Simulation summary

We ran optB88-vdW on V2ScB6 in P6/mmm and found that its volume is 8.5 Å³/atom.

When ZnCdBe2Se4 in Amm2 is calculated with DFT-PBEsol, the volume is 20.8 Å³/atom.

When HgZnPt2Hf2 in C2/m ((001) biaxial strain, ε = +0.8%) is calculated with DFT-PBEsol, the density of states within about 0.2 eV of the Fermi level is 0.390 states/eV per atom, the energy relative to the unstrained cell is 1.792 meV/atom and the mean in-plane stress, positive in tension is 2.029 GPa.

We ran PET-OMat-S (machine-learned potential) on MgBaSb in I4/mmm (remark: without LO-TO splitting) and found that its highest zone-center phonon frequency is 200 cm-1.